{"compound": "In2TaTi3", "space_group": "P4/mmm, No. 123", "system": "hafnium dopant on a tantalum site, 1 in 4", "method": "r²SCAN", "lattice parameter a [Å]": 3.323, "cell length c [Å]": 10.17, "average of the 8 shortest interatomic distances from the doping site [Å]": 2.856, "relative change in volume per atom [%]": 1.023}
{"compound": "Sc2Te3", "space_group": "R-3, No. 148", "experimental value": "Sc2Te3 (phase not stated): density = 5.29 g/cm³", "method": "HSE06", "lattice parameter a [Å]": 7.170, "cell length c [Å]": 20.48, "calculated density [g/cm³]": 5.164, "mean NN distance [Å]": 2.906, "smallest interatomic separation [Å]": 2.904}
{"compound": "Nb2MnS6", "system": "two-dimensional structure", "method": "PBEsol", "lattice parameter a [Å]": 3.238, "lattice parameter b [Å]": 17.57, "distance between the outermost atomic planes [Å]": 3.612}
{"compound": "ordered Ta0.5Nb0.5N", "space_group": "P-3m1, No. 164", "method": "r²SCAN", "lattice parameter a [Å]": 2.917, "cell length c [Å]": 17.62}
{"compound": "ordered In0.125Al0.875N", "space_group": "Cm, No. 8", "method": "r²SCAN", "lattice parameter a [Å]": 10.18, "lattice parameter b [Å]": 6.314, "cell length c [Å]": 7.466}
{"compound": "chalcopyrite AgGaS2", "space_group": "I-42d", "system": "In substituting for Ga, 6.25% In", "method": "HSE06", "lattice parameter a [Å]": 5.779, "cell length c [Å]": 10.52, "average of the 4 shortest interatomic distances from the doping site [Å]": 2.457, "relative change in volume per atom [%]": 0.835}
{"compound": "Ta2Nb3C2N3", "space_group": "P3m1", "method": "r²SCAN", "lattice parameter a [Å]": 2.988, "cell length c [Å]": 14.33}
{"compound": "Cs2MgSnTe4", "space_group": "I-42m", "system": "Rb substituting for Cs, 1 in 8", "method": "r²SCAN", "lattice parameter a [Å]": 9.246, "cell length c [Å]": 7.477, "average of the 10 shortest interatomic distances from the doping site [Å]": 3.876, "relative change in volume per atom [%]": -0.980}
{"compound": "Al3InBAs5", "space_group": "R3m, No. 160", "method": "r²SCAN", "lattice parameter a [Å]": 3.961, "cell length c [Å]": 49.00, "calculated density [g/cm³]": 4.349, "mean NN distance [Å]": 2.368, "smallest interatomic separation [Å]": 2.076}
{"compound": "Ga8Ru3Y3", "space_group": "C2/m, No. 12", "system": "calcium dopant on an yttrium site (16-fold site), 1 in 6", "method": "r²SCAN", "lattice parameter a [Å]": 13.16, "lattice parameter b [Å]": 9.696, "cell length c [Å]": 4.188, "average of the 16 shortest interatomic distances from the doping site [Å]": 3.262, "relative change in volume per atom [%]": 0.611}
{"compound": "Ag3Ni2La", "space_group": "P6/mmm, No. 191", "method": "r²SCAN", "lattice parameter a [Å]": 5.393, "cell length c [Å]": 4.314}
{"compound": "ordered In0.5Al0.5P0.5Sb0.5", "space_group": "P2221, No. 17", "system": "arsenic dopant on an antimony site, 1 in 8", "method": "r²SCAN", "lattice parameter a [Å]": 5.995, "lattice parameter b [Å]": 5.997, "cell length c [Å]": 5.977, "average of the 4 shortest interatomic distances from the doping site [Å]": 2.555, "relative change in volume per atom [%]": -1.498}